Calculations on BC8 Ge with PBE yield a N(E) within ~0.2 eV of EF of 0.205 states/eV per atom.
With r2SCAN, we obtain for ordered W₀.₅Mo₀.₅N in P3m1, #156 (biaxially strained by -1.6% in the (0001) plane) a N(E) within ~0.2 eV of EF of 0.317 states/eV per atom, an E_strained − E_unstrained of 13.55 meV atom⁻¹ and a mean in-plane stress (negative in compression) of -13.52 GPa.
With LDA, we obtain for C1 Hf2 Si1 in R-3m, #166 (4 GPa) a N(E) within ~0.2 eV of EF of 0.340 states/eV per atom.
With PBEsol, we obtain for O4 Pt1 Ru1 in Cmmm, #65 (+1% strain applied along the [010] axis) a N(E) within ~0.2 eV of EF of 0.615 states/eV per atom, an E_strained − E_unstrained of 1.134 meV atom⁻¹ and a tension-positive uniaxial stress of 3.821 GPa.